First-principles data

With optB88-vdW, we obtain for orthorhombic Lu2S2Te in Immm (remark: without LO-TO splitting) a top zone-centre optical mode of 322 cm⁻¹.
Calculations on cubic MnFeZn2 in Fm-3m with HSE (remark: without LO-TO splitting) yield a top zone-centre optical mode of 217 cm⁻¹.
Calculations on tetragonal Ni2AuPb in P4/mmm with DFT-LDA (remark: without LO-TO splitting) yield a top zone-centre optical mode of 199 cm⁻¹.
Calculations on MoPt2-type CrNi2 with GGA-PBEsol (remark: without LO-TO splitting) yield a top zone-centre optical mode of 290 cm⁻¹.